1. freestanding HfO2 thin film with (111) surfaces and 5 cation layers derived from the cubic P-43m structure, at -1.5% biaxial strain, bare, held to its symmetry: r²SCAN+rVV10 (remark: not checked against measurements; keeps its phase only while its symmetry is held; the k-mesh can miss a band edge) ionisation energy (polarization's positive face) 7.22 eV, ionisation energy (polarization's negative face) 7.30 eV, electron affinity (polarization's positive face) 2.68 eV, electron affinity (polarization's negative face) 2.76 eV, calculated band gap (counting any surface states) 4.5 eV
2. t-Hf0.5Zr0.5O2 (101) slab in vacuum (P42/nmc, 5 cation layers), cations ordered in alternating Hf and Zr planes, 1 NH3 added to each face of the 45 Å² surface cell, Miller indices for a 3.6 × 3.6 × 5.2 Å cell: one-shot HSE06 on r²SCAN+rVV10 orbitals and geometries (remark: this method missed its lab check; it may have no barrier to the lower form; sensitive to the arrangement of H; only metastable; the k-mesh can miss a band edge) ionisation energy (from the bulk band edge, face with the higher vacuum level) 7.00 eV, ionisation energy (from the bulk band edge, face with the lower vacuum level) 6.81 eV
3. slab model of the monoclinic ZrO2 (100) surface (P21/c, free-standing, 6 cation layers), with 2 adsorbed NH3 per face in a 28 Å² surface unit cell: r²SCAN+rVV10 (remark: not checked against measurements; sensitive to the arrangement of H; the k-mesh can miss a band edge) ionisation energy (mean of both faces) 4.54 eV